lanthanum disilicide in P63mc; optB88-vdW; calculated energy gap 0.0 eV; vs experiment: LaSi2 (C_c): band gap = 0 eV (a metal, no gap)
ordered NbVGe0.5Si0.5 in P4mm; MACE-MPA-0 (machine-learned potential); bulk modulus B 155 GPa
In3Ga4Sb7 in R3m; DFT-PBEsol; bulk modulus B 47 GPa
Ta2Mo3 in I4/mmm; N12; lowest zone-centre optic mode frequency (negative when imaginary) 82.46 cm-1
TiAu3 in Pm-3m; MACE-MPA-0 (machine-learned potential); Voigt–Reuss–Hill shear modulus 22.15 GPa; Young's modulus E in the Hill approximation 62.95 GPa; C11 149.8 GPa; C12 124.3 GPa; C44 32.03 GPa; Poisson's ratio from the Hill-averaged bulk and shear moduli 0.421
titanium arsenide in P63/mmc, +1.5% uniaxial deformation along [11-20]; SevenNet-l3i5 (machine-learned potential); strain energy 0.976 meV/atom; longitudinal stress in uniaxial tension (+) or compression (−) 1.160 GPa
ordered Sb2Se2Te0.5S0.5 in P2/m; rVV10; ΔHf -0.2 eV/atom
NaMoIn2F6 in Fm-3m; DFT-HSE06; calculated energy gap 2.6 eV